r2SCAN+rVV10 gives a-Si-Y-Al-O-N (cation ratio Si:Y:Al = 89:6:5, N/(N+O) = 0.3) (remark: a learned potential made the glass) a density of 2.736 g/cm³, a Young's modulus of 112 GPa, a mean coordination of the cations of 4.10, a mean bond length of 1.732 Å and a formation energy of -2.35 eV/atom.

r2SCAN+rVV10 gives a-SiBBaGeOx (Si:B:Ba:Ge = 58:30:6:6) (remark: a learned potential made the glass) a density of 2.507 g/cm³, a Young's modulus of 48.0 GPa, a mean coordination of the cations of 3.93, a mean bond length of 1.718 Å and a formation energy of -2.79 eV/atom.

r2SCAN predicts that Ti–Al–Cu–La metallic glass (55 at.% Ti, 26 at.% Al, 12 at.% Cu and 7 at.% La) (remark: a learned potential made the glass) has a density of 4.771 g/cm³, a mean coordination of 12.0, a mean bond length of 2.905 Å and a formation energy of -0.101 eV/atom.

a learned potential gives a-SiAlTaOx (Si:Al:Ta = 54:24:22) a density of 3.400 g/cm³, a number density of 65.60 atoms/nm³ and a mean coordination of the cations of 4.263.

r2SCAN+rVV10 predicts that a-SiMgOx (Si:Mg = 63:37) (remark: a learned potential made the glass) has a density of 2.602 g/cm³, a Young's modulus of 85.2 GPa, a mean coordination of the cations of 4.24, a mean bond length of 1.787 Å and a formation energy of -2.97 eV/atom.

r2SCAN predicts that a-W–Ta–B (51 at.% W, 9 at.% Ta and 40 at.% B) (remark: a learned potential made the glass) has a density of 15.41 g/cm³, a mean coordination of 11.4, a mean bond length of 2.592 Å and a formation energy of -0.0307 eV/atom.

r2SCAN predicts that amorphous W52N27Si21 (remark: a learned potential made the glass) has a density of 12.99 g/cm³, a mean coordination of 9.24, a mean bond length of 2.614 Å and a formation energy of 0.0116 eV/atom.

r2SCAN+rVV10 predicts that a-Sb–Te–S (40 at.% Sb, 28 at.% Te and 32 at.% S) (remark: a learned potential made the glass) has a density of 4.996 g/cm³, a Young's modulus of 20.4 GPa, a mean coordination of 2.58, a mean bond length of 2.687 Å and a formation energy of -0.112 eV/atom.

r2SCAN+rVV10 gives a-SiBYOx (Si:B:Y = 52:24:24) (remark: a learned potential made the glass) a density of 2.989 g/cm³, a Young's modulus of 64.5 GPa, a mean coordination of the cations of 4.34, a mean bond length of 1.825 Å and a formation energy of -3.07 eV/atom.

r2SCAN+rVV10 predicts that a-Ga–Ge–Te–Se (15 at.% Ga, 25 at.% Ge, 33 at.% Te and 27 at.% Se) (remark: a learned potential made the glass) has a density of 5.071 g/cm³, a Young's modulus of 25.8 GPa, a mean coordination of 2.93, a mean bond length of 2.574 Å and a formation energy of -0.198 eV/atom.

r2SCAN+rVV10 gives a-AlSiOx (Al:Si = 70:30) (remark: a learned potential made the glass) a density of 2.934 g/cm³, a Young's modulus of 117 GPa, a mean coordination of the cations of 4.43, a mean bond length of 1.761 Å and a formation energy of -3.11 eV/atom.

r2SCAN+rVV10 predicts that amorphous Ge25Ga11Si5Se59 (remark: a learned potential made the glass) has a density of 4.475 g/cm³, a Young's modulus of 25.9 GPa, a mean coordination of 2.90, a mean bond length of 2.427 Å and a formation energy of -0.318 eV/atom.

r2SCAN+rVV10 gives a-As–Te–Se (5 at.% As, 62 at.% Te and 33 at.% Se) (remark: a learned potential made the glass) a density of 5.261 g/cm³, a Young's modulus of 15.9 GPa, a mean coordination of 2.19, a mean bond length of 2.665 Å and a formation energy of 0.0977 eV/atom.

r2SCAN+rVV10 predicts that amorphous hafnium lutetium oxide (Lu/(Hf+Lu) = 0.13) (remark: a learned potential made the glass) has a density of 9.516 g/cm³, a Young's modulus of 145 GPa, a mean coordination of the cations of 6.44, a mean bond length of 2.126 Å and a formation energy of -3.74 eV/atom.

r2SCAN gives Zr–Ti–Si metallic glass (50 at.% Zr, 19 at.% Ti and 31 at.% Si) (remark: a learned potential made the glass) a density of 5.519 g/cm³, a mean coordination of 11.9, a mean bond length of 3.009 Å and a formation energy of -0.488 eV/atom.

r2SCAN+rVV10 predicts that amorphous Si65Y27Al8 oxynitride with 20% N (remark: a learned potential made the glass) has a density of 3.410 g/cm³, a Young's modulus of 107 GPa, a mean coordination of the cations of 4.68, a mean bond length of 1.921 Å and a formation energy of -2.82 eV/atom.

r2SCAN+rVV10 predicts that a-SiAlGeOx (Si:Al:Ge = 64:20:16) (remark: a learned potential made the glass) has a density of 2.547 g/cm³, a Young's modulus of 68.9 GPa, a mean coordination of the cations of 4.03, a mean bond length of 1.666 Å and a formation energy of -2.78 eV/atom.

r2SCAN predicts that NiAuCa metallic glass (atomic ratio Ni:Au:Ca = 50:40:10) (remark: a learned potential made the glass) has a density of 12.04 g/cm³, a mean coordination of 11.8 and a mean bond length of 2.740 Å.

r2SCAN+rVV10 predicts that a-GeAlZrSiOx (Ge:Al:Zr:Si = 44:25:20:11) (remark: a learned potential made the glass) has a density of 4.037 g/cm³, a Young's modulus of 89.1 GPa, a mean coordination of the cations of 4.64, a mean bond length of 1.857 Å and a formation energy of -2.56 eV/atom.

a learned potential predicts that a-Ga–Ge–As–Te–Se (11 at.% Ga, 18 at.% Ge, 27 at.% As, 36.1 at.% Te and 7.9 at.% Se) has a density of 5.069 g/cm³, a number density of 32.73 atoms/nm³ and a mean coordination of 2.98.

r2SCAN+rVV10 predicts that a-TaSiOx (Ta:Si = 74:26) (remark: a learned potential made the glass) has a density of 5.867 g/cm³, a Young's modulus of 73.1 GPa, a mean coordination of the cations of 5.01, a mean bond length of 1.872 Å and a formation energy of -2.98 eV/atom.

r2SCAN+rVV10 predicts that amorphous P5Se85Te10 (remark: a learned potential made the glass) has a density of 4.313 g/cm³, a Young's modulus of 12.8 GPa, a mean coordination of 2.08, a mean bond length of 2.397 Å and a formation energy of 0.0882 eV/atom.

r2SCAN+rVV10 predicts that a-Ge–Sb–Te–Se (15 at.% Ge, 21 at.% Sb, 29 at.% Te and 35 at.% Se) (remark: a learned potential made the glass) has a density of 5.132 g/cm³, a Young's modulus of 17.6 GPa, a mean coordination of 2.59, a mean bond length of 2.627 Å and a formation energy of -0.0971 eV/atom.

r2SCAN+rVV10 predicts that amorphous Sb52S39Te9 (remark: a learned potential made the glass) has a density of 4.870 g/cm³, a Young's modulus of 23.3 GPa, a mean coordination of 2.60, a mean bond length of 2.654 Å and a formation energy of -0.0916 eV/atom.

r2SCAN gives Fe–Co–Zr–B metallic glass (60 at.% Fe, 20 at.% Co, 6 at.% Zr and 14 at.% B) (remark: a learned potential made the glass) a density of 7.596 g/cm³, a mean coordination of 12.3, a mean bond length of 2.536 Å and a formation energy of 0.00275 eV/atom.

r2SCAN+rVV10 predicts that a-ZrWHfTeOx (Zr:W:Hf:Te = 50:29:12:9) (remark: a learned potential made the glass) has a density of 5.786 g/cm³, a Young's modulus of 74.0 GPa, a mean coordination of the cations of 5.65, a mean bond length of 2.028 Å and a formation energy of -2.94 eV/atom.

r2SCAN+rVV10 gives a-SiSrKOx (Si:Sr:K = 63:21:16) (remark: a learned potential made the glass) a density of 2.852 g/cm³, a Young's modulus of 53.1 GPa, a mean coordination of the cations of 5.04, a mean bond length of 2.168 Å and a formation energy of -3.01 eV/atom.

r2SCAN+rVV10 gives amorphous Bi70Pb15Ti9Zr6 oxide (remark: a learned potential made the glass) a density of 7.861 g/cm³, a Young's modulus of 42.3 GPa, a mean coordination of the cations of 5.02, a mean bond length of 2.246 Å and a formation energy of -1.66 eV/atom.

r2SCAN+rVV10 gives a-Ge–Si–Te–Se (5 at.% Ge, 25 at.% Si, 45 at.% Te and 25 at.% Se) (remark: a learned potential made the glass) a density of 4.293 g/cm³, a Young's modulus of 15.7 GPa, a mean coordination of 2.62, a mean bond length of 2.481 Å and a formation energy of -0.123 eV/atom.

r2SCAN+rVV10 predicts that amorphous Si94B6 oxynitride with 60% N (remark: a learned potential made the glass) has a density of 2.788 g/cm³, a Young's modulus of 174 GPa, a mean coordination of the cations of 3.94, a mean bond length of 1.695 Å and a formation energy of -1.70 eV/atom.

r2SCAN+rVV10 gives amorphous Si54Y40B6 oxynitride with 35% N (remark: a learned potential made the glass) a density of 3.804 g/cm³, a Young's modulus of 119 GPa, a mean coordination of the cations of 4.85, a mean bond length of 2.012 Å and a formation energy of -2.62 eV/atom.

r2SCAN predicts that FeP metallic glass (atomic ratio Fe:P = 80:20) (remark: a learned potential made the glass) has a density of 7.114 g/cm³, a mean coordination of 12.2, a mean bond length of 2.570 Å and a formation energy of -0.102 eV/atom.